We ran r2SCAN meta-GGA on Li₁₅Pb₄(111) (space group I4̄3d) and found that its non-dissociative NH₃ adsorption energy with the r2SCAN functional is -0.83 eV. When 8H-silicon carbide (space group P6₃mc) is calculated with r2SCAN+rVV10, averaged at 300 K, the average hole effective mass is 1.20 m0. Experimentally, SiC (phase not stated) has a hole mass of 1 m_e. When Rb8Li8Mg7CoO16 (space group Cm) is calculated with r2SCAN meta-GGA (remark: the magnetic order is undecided), the total magnetic moment per atom is 0.07 Bohr magnetons per atom. When Ho₂CdGe₂(201) (space group P4/mbm) is calculated with r2SCAN meta-GGA, the specific surface energy is 1.16 J/m². When half-Heusler CePdBi is calculated with r2SCAN+rVV10, the atomic volume is 26.5 Å^3/atom. We ran r2SCAN meta-GGA on tetragonal copper cadmium germanium selenide and found that its total magnetic moment per atom is 0.00 Bohr magnetons per atom. When Cu₄AuZn (space group C2/m) is calculated with r2SCAN meta-GGA, the total magnetic moment per atom is 0.00 Bohr magnetons per atom. When Mo₂O(PO₄)₂ (space group Pnma) is calculated with r2SCAN+U, the atomic volume is 13.7 Å^3/atom. When Hg₄In₅Se (space group R3̄m) is calculated with r2SCAN+rVV10, the calculated density is 9.52 g/cm3, the energy relative to competing phases is 13 meV per atom, the energy of cohesion is 2.03 eV/atom and the density of states at the Fermi level is 0.36 per eV per atom. When Cd3BeS4 (space group I-42m) is calculated with HSE06 hybrid DFT, the computed smallest direct gap is 2.71 eV and the computed fundamental gap including spin–orbit effects is 2.68 eV. We ran r2SCAN meta-GGA on Zr₇GeV₁₆O₅₆ (space group R3̄) and found that its total magnetic moment per atom is 0.00 Bohr magnetons per atom. When RaCa₂O₃ (space group P3̄m1) is calculated with r2SCAN meta-GGA, the calculated density is 5.89 g/cm3, the energy relative to competing phases is 133 meV per atom and the energy of cohesion is 5.21 eV/atom.